Calculated properties

GaAs (F-43m) with Sc on 3.12% of the Ga sites (6.9×10²⁰ cm⁻³), periodic array of neutral dopants, at the undoped r2SCAN lattice, no spin-orbit coupling / HSE06 on r2SCAN geometries (remark: not checked against measurements) / position of the L conduction-band minimum relative to E_c before doping: 0.411 eV / change with doping in the height of the L valley above the conduction band edge: -0.009 eV
β-phase Ga₂O₃(2̄01) with an amorphous Al₂O₃ overlayer, Al atom (bonded to 4 O at 1.73 to 1.81 Å; 2.1 Å from the defect's centre; 4.0 Å into the amorphous Al2O3 from the interface) at an O vacancy (charge +2; 4.4 Å into the amorphous Al2O3 from the interface) in a stack / PBEsol ΔSCF on HSE06 geometries (remark: atoms' shifts narrowly missed their lab check; one small model of the interface; the glass has partly ordered; the frozen core made Al's shifts 12% off in test molecules) / defect-induced shift in the Al 2p binding energy of the same atom: 1.58 eV / initial-state part of the defect-induced Al 2p BE shift (same atom, with vs. without the defect): 1.56 eV / ΔE_B^final(Al 2p), screening term only, vs. the same atom without the defect: 0.02 eV
O-vacancy defect close to the Al₂O₃-on-InAs(001) interface (InAs termination: In), 0.2 Å into the InAs from interface 2, the lower cation-terminated (001) face of InAs against Al2O3, at a site bonded to 1 Al + 2 In, Fermi level at the VBM of InAs, against O2 molecules / r2SCAN meta-GGA (remark: one site in one model; includes a wider rearrangement of the stack; not converged with the cell's size; an unsure charge correction; not checked against measurements) / formation energy, charge state +2: 1.63 eV
PH₃ on the bare rhenium (0001) surface, coverage 0.95 per nm², reacted: split into PH (on Re) and 2 × H (on Re), 2 P-H bonds opened / RPBE (remark: the same calculation in r2SCAN+rVV10 missed its lab check; other products may be lower) / reactive adsorption energy from the gas (negative if exothermic): -2.68 eV